First-principles data

Q: What does r²SCAN+rVV10 give for Ca1 Ga1 Rb1 Te3 (Cmcm, orthorhombic)?
A: The field gradient Vzz (Rb) is -0.36 ×10²¹ V/m², the field gradient's asymmetry (Rb) is 0.31, the quadrupole coupling size (Rb) is 1.15 MHz, the highest NQR line (Rb) is 0.584 MHz, the field gradient Vzz (Ca) is 1.24 ×10²¹ V/m² and the field gradient's asymmetry (Ca) is 0.35.

Q: What does r²SCAN+SOC give for O8 Pb2 Ti3 (C2/m, monoclinic)?
A: The valence spin splitting is 0.00 meV, the valence spin splitting coefficient α is 0.00 eV Å, the conduction spin splitting is 0.00 meV and the conduction spin splitting coefficient α is 0.00 eV Å.